{"formula": "LiHS", "sg": "Pmc2_1, No. 26", "case": "antimony at the sulfur position (Sb_S) (site 1 of 2), substitution level 1/8", "xc": "LAK", "total magnetization of the cell [μB]": 1, "highest spin moment of any atom [μB]": 0.321}
{"formula": "BN", "sg": "F-43m", "case": "(110) surface, 5.1 Å film", "xc": "PBE0@PBE", "calculated bandgap [eV]": 4.74, "experiment": "bulk BN (cubic, F-43m): band gap 6.2 eV (indirect)"}
{"formula": "NiCuAl2", "sg": "P4/mmm, No. 123", "case": "silver at the copper position (Ag_Cu), with 12.5% silver", "xc": "PBEsol", "average DOS within approximately ±0.4 eV of the Fermi level [states/eV per atom]": 0.236}
{"formula": "PtSTe", "sg": "P3m1, No. 156", "case": "(11-20) slab, d_slab = 3.8 Å", "xc": "PBE+rVV10L", "E_vac − E_VBM [eV]": 4.56}
{"formula": "InGaNSb", "sg": "P3m1, No. 156", "case": "(11-20) slab, d_slab = 7.7 Å", "xc": "RPBE+D3", "E_vac − E_VBM [eV]": 4.41}
{"formula": "fluorite CdF2", "case": "(111) slab, d_slab = 19.0 Å", "xc": "HSE06@PBE", "calculated bandgap [eV]": 5.02, "experiment": "bulk CdF2 (Fm-3m): band gap 8.0 eV (approximate)"}
{"formula": "quartz (SiO2)", "sg": "P3_221, No. 154", "case": "(0001) slab, d_slab = 5.5 Å", "xc": "PBEsol", "E_vac − E_VBM [eV]": 8.25, "experiment": "SiO2 (amorphous): ionisation energy 9.4 eV"}
{"formula": "La2Pd2ZnSn", "sg": "Pc, No. 7", "xc": "PBEsol", "average DOS within approximately ±0.4 eV of the Fermi level [states/eV per atom]": 0.701}
{"formula": "LiNiP", "sg": "P4/nmm, No. 129", "case": "(100) slab, d_slab = 9.3 Å", "xc": "PBE", "surface energy per unit area [J m-2]": 0.91}
{"formula": "FeCoNi", "sg": "P3m1, No. 156", "case": "(11-20) slab, d_slab = 4.9 Å", "xc": "PBEsol", "mean distance to the closest neighbouring atom [Å]": 2.368, "distance between the top and bottom atomic planes of the slab [Å]": 3.675, "smallest interatomic separation [Å]": 2.344}
{"formula": "gahnite (Al2ZnO4)", "xc": "PBE", "ΔEf [eV per atom]": -2.63, "experiment": "formation enthalpy -2067 kJ/mol, or -3.06 eV/atom (cubic)"}
{"formula": "ordered Zr0.5Ti0.5Si", "sg": "Pmn2_1, No. 31", "case": "germanium at the silicon position (Ge_Si) (next to 2 Si, 3 Ti and 4 Zr), substitution level 1/16", "xc": "r2SCAN+rVV10", "average DOS within approximately ±0.4 eV of the Fermi level [states/eV per atom]": 0.338}
{"formula": "wolframite-type InNbO4", "case": "tungsten at the niobium position (W_Nb), substitution level 1/4", "xc": "PBEsol", "total magnetization of the cell [μB]": 0.962, "highest spin moment of any atom [μB]": 0.216}
{"formula": "CsSnI2Br perovskite", "sg": "P4/mmm", "xc": "r2SCAN", "average volume per atom [A^3/atom]": 45.7}
{"formula": "ordered Mg0.5Cd0.5S0.5Te0.5", "sg": "R3m, No. 160", "case": "(11-20) slab, d_slab = 6.5 Å", "xc": "r2SCAN", "E_vac − E_VBM [eV]": 5.97}
{"formula": "ScGaIn2O6", "sg": "R3, No. 146", "xc": "LDA", "calculated bandgap [eV]": 2.59}
{"formula": "hcp Au", "sg": "P6_3/mmc, No. 194", "case": "(0001) slab, d_slab = 7.3 Å", "xc": "revPBE+D3(BJ)", "electron work function [eV]": 5.12, "experiment": "Au (Fm-3m): work function 5.3 eV"}
{"formula": "MoSeTe", "sg": "P63mc", "case": "sheet, 4 layers", "xc": "PBE+D3(BJ)", "mean distance to the closest neighbouring atom [Å]": 2.598, "thickness between the outermost atoms [Å]": 23.28, "mean interlayer distance [Å]": 6.594}
{"formula": "wurtzite GaP", "sg": "P6_3mc, No. 186", "xc": "LDA", "ΔEf [eV per atom]": -0.41, "experiment": "GaP (zincblende, F-43m): formation enthalpy -100.2 kJ/mol (298 K)"}
{"formula": "W2Mo5", "sg": "C2/m", "case": "(001) surface, 5.2 Å film", "xc": "PBE", "average DOS within approximately ±0.2 eV of the Fermi level [states/eV per atom]": 1.227}
{"formula": "Sn2S3Se", "sg": "Pm", "case": "sheet, 2 layers", "xc": "PET-OMAD-S+D3(BJ) (machine-learned potential)", "cleaving energy [J m-2]": 0.55}
{"formula": "Hf3CN2", "sg": "C2/m", "xc": "PBE", "ΔEf [eV per atom]": -1.56}
{"formula": "CsBSe3", "sg": "P2_1/c, No. 14", "xc": "SevenNet-0 (machine-learned potential)", "ΔEf [eV per atom]": -0.60}
{"formula": "ordered In0.5Ga1.5C3N6", "sg": "R3, No. 146", "xc": "PBE+D4", "conduction-band effective mass [mₑ]": 0.94}
{"formula": "HfNbCN", "sg": "R3m, No. 160", "case": "(11-20) slab, d_slab = 9.5 Å", "xc": "PBEsol", "electron work function [eV]": 3.41}
{"formula": "CdSnO3", "sg": "C2/m, No. 12", "case": "(100) slab, d_slab = 17.4 Å", "xc": "PBE", "mean distance to the closest neighbouring atom [Å]": 2.095, "distance between the top and bottom atomic planes of the slab [Å]": 16.41, "smallest interatomic separation [Å]": 2.019}
{"formula": "ordered Si1.5Ge0.5C", "sg": "C222_1, No. 20", "case": "(110) slab, d_slab = 9.1 Å", "xc": "PBE", "electron affinity χ [eV]": 4.14}
{"formula": "PbSb2O6-type SrSb2O6", "sg": "P-31m", "case": "(11-20) surface, 8.0 Å film", "xc": "PBE", "mean distance to the closest neighbouring atom [Å]": 2.023, "distance between the top and bottom atomic planes of the slab [Å]": 7.402, "smallest interatomic separation [Å]": 1.867}
{"formula": "Ga2AlAsSb2", "sg": "Imm2, No. 44", "case": "(100) slab, d_slab = 8.6 Å", "xc": "PBE+D3(BJ)", "E_vac − E_VBM [eV]": 4.64}
{"formula": "FeAl", "sg": "Pm-3m", "case": "(110) surface, 8.1 Å film", "xc": "PBEsol", "electron work function [eV]": 4.46}
{"formula": "MgGeSi2O6", "sg": "R3", "xc": "rev-vdW-DF2", "unit-cell edge length a [Å]": 4.732, "c-axis lattice parameter [Å]": 18.05, "mass per unit volume [g/cm^3]": 3.545, "mean distance to the closest neighbouring atom [Å]": 1.819, "mean interlayer distance [Å]": 6.016}
{"formula": "In2O3", "sg": "P3_121, No. 152", "case": "(0001) slab, d_slab = 4.9 Å", "xc": "PBEsol", "electron affinity χ [eV]": 5.62, "experiment": "In2O3 (Ia-3): electron affinity 4.5 eV"}